amorphous InGaZnO4, O atom (bonded to 1 In and 2 Ga; 2.81 Å from the defect) at an O vacancy holding one H (charge -1; as H on metal; the missing O was bonded to 1 In, 1 Ga and 1 Zn; nearest metals In at 1.5 Å, Ga at 1.6 Å, Ga at 2.6 Å, Ga at 3.5 Å and Ga at 3.6 Å); LAK on r2SCAN geometries (remark: such values missed their lab check; a learned potential made the glass; the structure isn't a minimum in HSE06; metals trap two of the electrons, and in HSE06 such forms are almost never as stable as charge +1); electric quadrupole coupling constant C_Q of the O-17 nucleus 3.17 MHz